Calculated properties

[an independent-particle absorption spectrum (r2SCAN, shifted to HSE06's gap)] TiMoB2O8 (I-4m2), gap: HSE06, wavelength: 589, thickness: 500: calculated optical absorption edge minus bandgap = 0.14 eV, n(589 nm) = 2.64, birefringence (λ = 589 nm) = 0.035
[r2SCAN] Tl2Bi2MgTe5 (P3m1), gap: own, wavelength: 589, thickness: 500: calculated optical absorption edge minus bandgap = 0.32 eV, calculated Kane energy at the minimum direct band gap = 0.74 eV, polarization-dependent absorption edge shift = 0.14 eV, abs. coeff. (589 nm) = 32.78 per μm, theoretical maximum solar cell efficiency for a film 500 nm thick = 24.0 %
[an independent-particle absorption spectrum (r2SCAN, shifted to G0W0's gap)] InTiO3 (P-31m): calculated optical absorption edge minus bandgap = 0.79 eV
[an independent-particle absorption spectrum (r2SCAN+rVV10, shifted to HSE06's gap)] Tl2PtCl6 (Fm-3m), gap: HSE06, wavelength: 589, thickness: 500: calculated optical absorption edge minus bandgap = 0.87 eV, polarization-dependent absorption edge shift = 0.00 eV, abs. coeff. (589 nm) = 0.00 per μm, theoretical maximum solar cell efficiency for a film 500 nm thick = 3.6 %
[an independent-particle absorption spectrum (r2SCAN+rVV10, shifted to HSE06's gap)] TlBiS2 (R3m), gap: HSE06, wavelength: 589, thickness: 500: calculated optical absorption edge minus bandgap = 0.56 eV, polarization-dependent absorption edge shift = 0.59 eV, abs. coeff. (589 nm) = 3.33 per μm, theoretical maximum solar cell efficiency for a film 500 nm thick = 21.3 %, n(589 nm) = 4.51, birefringence (λ = 589 nm) = 0.392
[an independent-particle absorption spectrum (r2SCAN, shifted to G0W0's gap)] MgCdGeSe4 (Pnma), gap: G0W0, wavelength: 589, thickness: 500: calculated optical absorption edge minus bandgap = 0.45 eV, n(589 nm) = 2.72, birefringence (λ = 589 nm) = 0.168
[an independent-particle absorption spectrum (r2SCAN, shifted to HSE06's gap)] Ag3VO4 (R3c), gap: HSE06, wavelength: 589, thickness: 500: calculated optical absorption edge minus bandgap = 0.41 eV, polarization-dependent absorption edge shift = 0.15 eV, abs. coeff. (589 nm) = 0.00 per μm, theoretical maximum solar cell efficiency for a film 500 nm thick = 7.8 %, n(589 nm) = 2.47, birefringence (λ = 589 nm) = 0.027
[an independent-particle absorption spectrum (r2SCAN+rVV10, shifted to HSE06's gap)] Sr13Sn5Te18 (Cm), gap: HSE06, wavelength: 589, thickness: 500: calculated optical absorption edge minus bandgap = 0.02 eV, n(589 nm) = 3.90, birefringence (λ = 589 nm) = 1.226
[r2SCAN+rVV10] CsHgSbSe3 (Cmcm), gap: own, wavelength: 2000, thickness: 500: calculated optical absorption edge minus bandgap = 0.16 eV, calculated Kane energy at the minimum direct band gap = 2.28 eV, polarization-dependent absorption edge shift = 1.09 eV, abs. coeff. (2000 nm) = 0.00 per μm, theoretical maximum solar cell efficiency for a film 500 nm thick = 18.5 %
[r2SCAN] Na2NiTe2 (Cmc2_1), gap: own, wavelength: 2000, thickness: 500: calculated optical absorption edge minus bandgap = 0.43 eV, calculated Kane energy at the minimum direct band gap = 0.10 eV, polarization-dependent absorption edge shift = 0.07 eV, abs. coeff. (2000 nm) = 0.00 per μm, theoretical maximum solar cell efficiency for a film 500 nm thick = 13.4 %
[an independent-particle absorption spectrum (r2SCAN, shifted to HSE06's gap)] AgInHfBr6 (R3), gap: HSE06, wavelength: 589, thickness: 500: calculated optical absorption edge minus bandgap = 0.09 eV, polarization-dependent absorption edge shift = 0.00 eV, abs. coeff. (589 nm) = 0.00 per μm, theoretical maximum solar cell efficiency for a film 500 nm thick = 4.7 %, n(589 nm) = 2.30, birefringence (λ = 589 nm) = 0.213
[an independent-particle absorption spectrum (r2SCAN, shifted to HSE06's gap)] BeCN2 (I-4m2), gap: HSE06, wavelength: 589, thickness: 500: calculated optical absorption edge minus bandgap = 0.98 eV, polarization-dependent absorption edge shift = 0.43 eV, abs. coeff. (589 nm) = 0.00 per μm, theoretical maximum solar cell efficiency for a film 500 nm thick = 0.0 %
[an independent-particle absorption spectrum (r2SCAN+rVV10, shifted to HSE06's gap)] LiAlCl4 (I-4), gap: HSE06, wavelength: 589, thickness: 500: calculated optical absorption edge minus bandgap = 0.22 eV, polarization-dependent absorption edge shift = 0.00 eV, abs. coeff. (589 nm) = 0.00 per μm, theoretical maximum solar cell efficiency for a film 500 nm thick = 0.0 %, n(589 nm) = 1.64, birefringence (λ = 589 nm) = 0.001
[an independent-particle absorption spectrum (r2SCAN, shifted to HSE06's gap)] CaTa2O6 (P-31m), gap: HSE06, wavelength: 589, thickness: 500: calculated optical absorption edge minus bandgap = 0.05 eV, n(589 nm) = 2.02, birefringence (λ = 589 nm) = 0.146
[an independent-particle absorption spectrum (r2SCAN+rVV10, shifted to HSE06's gap)] ReTc5Sn2As12 (Cmc2_1), gap: HSE06, wavelength: 2000, thickness: 500: calculated optical absorption edge minus bandgap = 0.22 eV, n(2000 nm) = 4.84, birefringence (λ = 2000 nm) = 0.021
[an independent-particle absorption spectrum (r2SCAN+rVV10, shifted to HSE06's gap)] (NH4)3Si4H8Cl3 (P2), gap: HSE06, wavelength: 589, thickness: 500: calculated optical absorption edge minus bandgap = 0.07 eV, n(589 nm) = 1.89, birefringence (λ = 589 nm) = 0.298
[an independent-particle absorption spectrum (r2SCAN, shifted to G0W0's gap)] K2CdGe2F12 (P-4), gap: G0W0, wavelength: 193, thickness: 500: calculated optical absorption edge minus bandgap = 0.48 eV, n(193 nm) = 1.39, birefringence (λ = 193 nm) = 0.002
[an independent-particle absorption spectrum (PBEsol, shifted to HSE06's gap)] Ba2MgMoN4 (P3_121), gap: HSE06, wavelength: 589, thickness: 500: calculated optical absorption edge minus bandgap = 0.30 eV, n(589 nm) = 2.54, birefringence (λ = 589 nm) = 0.049
[an independent-particle absorption spectrum (r2SCAN, shifted to HSE06's gap)] NaMgAl(CN2)F4 (Pnma), gap: HSE06, wavelength: 546, thickness: 500: calculated optical absorption edge minus bandgap = 0.91 eV, n(546 nm) = 1.58, birefringence (λ = 546 nm) = 0.370
[an independent-particle absorption spectrum (r2SCAN, shifted to HSE06's gap)] NaGe2N3 (Imm2), gap: HSE06, wavelength: 589, thickness: 500: calculated optical absorption edge minus bandgap = 0.32 eV, n(589 nm) = 2.19, birefringence (λ = 589 nm) = 0.053
[an independent-particle absorption spectrum (r2SCAN, shifted to HSE06's gap)] BaTeI (C2/m), gap: HSE06, wavelength: 589, thickness: 500: calculated optical absorption edge minus bandgap = 0.04 eV, n(589 nm) = 2.64, birefringence (λ = 589 nm) = 0.580
[an independent-particle absorption spectrum (r2SCAN, shifted to G0W0's gap)] Tc5ZnGa3Si6 (C2), gap: G0W0, wavelength: 589, thickness: 500: calculated optical absorption edge minus bandgap = 0.16 eV, n(589 nm) = 5.15, birefringence (λ = 589 nm) = 0.626
[an independent-particle absorption spectrum (r2SCAN, shifted to G0W0's gap)] Hg3TiMoO2F8 (Pc), gap: G0W0, wavelength: 589, thickness: 500: calculated optical absorption edge minus bandgap = 0.04 eV, n(589 nm) = 1.92, birefringence (λ = 589 nm) = 0.376
[an independent-particle absorption spectrum (r2SCAN, shifted to HSE06's gap)] BSeBr (Pnma), gap: HSE06, wavelength: 589, thickness: 500: calculated optical absorption edge minus bandgap = 0.12 eV, polarization-dependent absorption edge shift = 0.12 eV, abs. coeff. (589 nm) = 0.00 per μm, theoretical maximum solar cell efficiency for a film 500 nm thick = 3.5 %, Abbe number (νd) = 9.6